{"compound": "nickeline (AsNi)", "system": "(20-21) facet, spin-unpolarized", "method": "r2SCAN", "surface energy [J/m²]": 0.9}
{"compound": "barium copper bromide BaCuBr3", "space_group": "P2_1/c, #14", "system": "(011) facet", "method": "r²SCAN+rVV10", "surface energy [J/m²]": 0.3}
{"compound": "CsK2 intermetallic", "space_group": "P6_3/mmc, #194", "system": "(0001) facet", "method": "r²SCAN+rVV10", "surface energy [J/m²]": 0.1}
{"compound": "magnesium beryllium tin phosphide MgBeSn2P4", "space_group": "I-4, #82", "system": "(101) facet", "method": "r²SCAN+rVV10", "remark": "may be polar", "surface energy [J/m²]": 1.2}
{"compound": "indium tin bromide In2SnBr6", "space_group": "P-1, #2", "system": "(110) facet", "method": "r²SCAN+rVV10", "surface energy [J/m²]": 0.2}
{"compound": "Zr4PdGa intermetallic", "space_group": "I422, #97", "system": "(101) facet", "method": "r2SCAN", "surface energy [J/m²]": 1.8}
{"compound": "ScRh4In3 intermetallic", "space_group": "Im-3m, #229", "system": "(211) facet", "method": "r2SCAN", "surface energy [J/m²]": 1.6}
{"compound": "scandium zirconium nitride Sc2ZrN2", "space_group": "Immm, #71", "system": "(011) facet", "method": "r2SCAN", "surface energy [J/m²]": 1.6}
{"compound": "Ta2W3 intermetallic", "space_group": "P4/nmm, #129", "system": "(001) facet", "method": "r2SCAN", "surface energy [J/m²]": 3.0}
{"compound": "HfPdCu intermetallic", "space_group": "I4mm, #107", "system": "(001) facet", "method": "r2SCAN", "surface energy [J/m²]": 2.1}
{"compound": "strontium copper arsenide SrCu4As2", "space_group": "R-3m, #166", "system": "(11-20) facet", "method": "r2SCAN", "surface energy [J/m²]": 0.8}
{"compound": "Ag2FeSnSe4", "space_group": "I-4", "system": "(100) surface", "method": "r2SCAN", "surface energy [J/m²]": 0.5}
{"compound": "SrBi2", "space_group": "Cmcm", "system": "(130) surface", "method": "r²SCAN+rVV10", "surface energy [J/m²]": 0.5}
{"compound": "CPbZr2 MAX phase", "system": "(10-11) facet", "method": "PBEsol", "surface energy [J/m²]": 1.8}
{"compound": "Fe2Co13", "space_group": "C2/m", "system": "(60-1) surface", "method": "r2SCAN", "surface energy [J/m²]": 2.5}
{"compound": "lanthanum palladium gold antimonide La16Pd15AuSb32", "space_group": "I-42m, #121", "system": "(001) facet", "method": "r²SCAN+rVV10", "surface energy [J/m²]": 1.1}
{"compound": "zirconium gallium carbide Zr4GaC3", "space_group": "P6_3/mmc, #194", "system": "(10-12) facet", "method": "r2SCAN", "surface energy [J/m²]": 2.3}
{"compound": "Zr4CoAg intermetallic", "space_group": "P4/mmm, #123", "system": "(001) facet", "method": "r2SCAN", "surface energy [J/m²]": 1.3}
{"compound": "vanadium silicide V6Si5", "space_group": "Ibam, #72", "system": "(170) facet", "method": "r2SCAN", "surface energy [J/m²]": 2.4}
{"compound": "In3AlSb4", "space_group": "P-43m", "system": "(100) surface", "method": "r²SCAN+rVV10", "surface energy [J/m²]": 0.7}
{"compound": "CCrGeV", "space_group": "P-3m1, #164", "system": "(10-12) facet, spin-unpolarized", "method": "r2SCAN", "surface energy [J/m²]": 1.8}
{"compound": "calcium iron oxide Ca4FeO6", "space_group": "R-3c, #167", "system": "(10-11) facet", "method": "r2SCAN", "surface energy [J/m²]": 1.0}
{"compound": "Ca2GdO3", "space_group": "Immm", "system": "(013) surface", "method": "r²SCAN+rVV10", "surface energy [J/m²]": 1.1}
{"compound": "titanium zinc oxide Ti3Zn2O", "space_group": "P4_132, #213", "system": "(211) facet", "method": "r2SCAN", "surface energy [J/m²]": 2.0}